Calculated properties

RuTiSi4 (R-3m) was studied in MACE-MPA-0 (machine-learned potential), where its formation energy equals -0.31 eV/atom.
Within r²SCAN+rVV10, ordered Sn0.5Ge0.5O (Cm, No. 8) (remark: doubtful: it includes the strain energy of another functional's geometry) is found to have a formation energy of -1.12 eV/atom.
ordered ZrSi0.25Ge0.75 (Pmm2, No. 25) was studied in r2SCAN meta-GGA (remark: doubtful: it includes the strain energy of another functional's geometry), where its formation energy equals -0.64 eV/atom.
Mg2TlGaI8 (Cmmm, No. 65) was studied in SevenNet-0 (machine-learned potential) (remark: doubtful: it relaxed to a cell whose proportions differ from the given one's by over 8%), where its formation energy equals -0.84 eV/atom.
Within DFT-LDA, Zn5Ge (R32, No. 155) (remark: doubtful: it includes the strain energy of another functional's geometry) is found to have a formation energy of 0.16 eV/atom.
Rb5AgTe3 (P-62m, No. 189) was studied in r2SCAN meta-GGA, where its formation energy equals -0.95 eV/atom.
Ti2VSnSe8 (P-3m1, No. 164) was studied in DFT-LDA (remark: doubtful: it includes the strain energy of another functional's geometry), where its formation energy equals -0.77 eV/atom.
Within PW91, CaZn2AsBi (P3m1) (remark: doubtful: it includes the strain energy of another functional's geometry) is found to have a formation energy of -0.43 eV/atom.
hexagonal perovskite NaBa3Ru2O9 was studied in MACE-MPA-0 (machine-learned potential) (remark: not the ground state), where its formation energy equals -2.00 eV/atom.
Within GGA-PBEsol, Lu2AlAs3 (P-6m2, No. 187) is found to have a formation energy of -0.88 eV/atom.
Within GGA-PBE, Sr2OI2 (Cmmm, No. 65) is found to have a formation energy of -2.02 eV/atom.
Au4NI (I-4m2, No. 119) was studied in r2SCAN meta-GGA, where its formation energy equals 0.55 eV/atom.
Within DFT-LDA, RuNiSi4 (R-3m, No. 166) (remark: doubtful: it includes the strain energy of another functional's geometry) is found to have a formation energy of -0.40 eV/atom.
Within revPBE+D3(BJ), Ag2CuSn (Pm, No. 6) (remark: doubtful: it includes the strain energy of another functional's geometry) is found to have a formation energy of 0.04 eV/atom.
Within PBE+U, LiMnTiO4 (C2/c, No. 15) is found to have a formation energy of -2.74 eV/atom.
Within GGA-PBE, WGeSi2O8 (P3m1, No. 156) is found to have a formation energy of -1.98 eV/atom.